With HSE06 on r2SCAN geometries, we obtain for a Ga atom (bonded to 5 O; 4.00 Å from the defect) at an O vacancy holding one H (charge +1; as H on metal; the missing O was bonded to 3 Ga; nearest metals Ga at 1.6 Å, Ga at 2.7 Å, Ga at 3.2 Å, Ga at 3.4 Å and Zn at 3.4 Å) in amorphous Ga-Zn oxide (Ga:Zn = 2:1) (remark: such values missed their lab check; a learned potential made the glass; the sign means little, as η is near 1) a quadrupole coupling C_Q of ⁷¹Ga of -5.0 MHz.